According to r2SCAN molecular dynamics, the recoil ejection of GeH2 from the surface of slab of Si0.5Ge0.5(100)-(2×1) with each dimer atom capped by a single H and HCl subsequently added at an areal density of 1.6 nm⁻² (kick along the outward normal to the group GeH2 as a whole, which has 1 Ge-Ge and 1 Ge-Si bonds to the surface and whose Ge lies 1.82 Å below the highest atom, 1.22 nm² cell at 0 K, one trajectory after a recoil of 5.786 eV) has a maximum attractive force on the departing GeH2 of 3.22 eV/Å, a distance risen by the GeH2 when the restoring force peaks of 1.1 angstrom, an outgoing polar angle θ_out of GeH2 at the point of escape of 8 degrees, a parallel kinetic energy E_∥ of GeH2 on clearing the surface of 0.01 eV, an internal kinetic energy of GeH2 at the moment of escape of 0.12 eV and an E_kin of the slab at the instant the ejected GeH2 clears the surface of 0.85 eV.